Simulation summary

CdHg₂Zn₂S₅ (space group R3m, rhombohedral), substitutional Al impurity at the Cd site (Al_Cd), 1 in 4 | DFT-r2SCAN | substitutional energy -0.52 eV
Ag₃CuAl₃ (space group I4mm, tetragonal), (110) slab, 10.5 Å film | r2SCAN+rVV10 | γ_surf 1.20 J m-2
Mg3Pt2Sn2 (space group P63/mmc), Cu substituting for Mg (11-fold site), 1 in 18 | DFT-r2SCAN | near-Fermi-level density of states (DOS, window half-width ≈ 0.4 eV) 0.293 states/eV per atom
Pd3CuZn (space group Cmcm), (110) surface, 7.9 Å film | HSE12s | work function φ 4.59 eV
RbNiBr₃ (rubidium nickel tribromide) (space group P6₃/mmc, hexagonal), (10-10) slab, 6.3 Å film | r2SCAN+rVV10 (remark: not the ground state) | γ_surf 0.20 J m-2
CsCl-type neptunium arsenide, (110) slab, 9.7 Å film | PBEsol+SOC | near-Fermi-level density of states (DOS, window half-width ≈ 0.2 eV) 2.179 states/eV per atom | maximum local spin moment 3.528 μ_B | largest orbital moment magnitude on any atom 3.171 μ_B
ZrPtZn2 (space group F-43m), (110) surface, 4.5 Å film | DFT-r2SCAN | mean nearest-neighbour (NN) spacing 2.616 Å | slab thickness between the outermost nuclei 3.206 Å | shortest interatomic contact 2.567 Å
1T-TiSSe | LDA (VWN) | theoretical electronic band gap 0.00 eV
BaLaTe₂ (space group P4/mmm, tetragonal), substitutional Se impurity at the Te site (Se_Te) (next to 4 Ba and 2 La), 1 in 16 | DFT-HSE06 | near-Fermi-level density of states (DOS, window half-width ≈ 0.4 eV) 0.372 states/eV per atom
Pb₃CdSn₃Te₇ (space group P1, triclinic), neutral Te-on-Pb antisite defect (Te_Pb) (site 2 of 3), 28-atom cell | B1WC | theoretical largest energy gap near the Fermi level 0.694 eV | theoretical energy gap between occupied and unoccupied states 0.694 eV
V (vanadium) (space group Im-3m, cubic), substitutional Bi impurity (Bi_V), 1 in 32 | vdW-DF-cx (remark: doubtful: it includes the strain energy of another functional's geometry) | substitutional energy 0.63 eV
Ti₃Rh (space group Cmcm, orthorhombic), (001) slab, 8.8 Å film | vdW-DF3-opt1 (remark: doubtful: it includes the strain energy of another functional's geometry) | γ_surf 2.24 J m-2